{"compound": "bare monoclinic HfO2(001)", "system": "surface Hf atom (bonded to 6 O; 0.9 Å below the adsorbate-free surface's top heavy atom) beside intact adsorbed hexafluorobutadiene, coverage 0.95 per nm²", "method": "PBEsol ΔSCF on r²SCAN+rVV10 geometries", "remark": "its lab check passed, but had no case like this; the surface is metastable, as it has a lower form; at best metastable, as a reacted form is lower; a bond of the surface opens; less sure for a transition metal in a compound", "Hf 4f7/2 binding energy shift relative to the substrate peak [eV]": 0.04}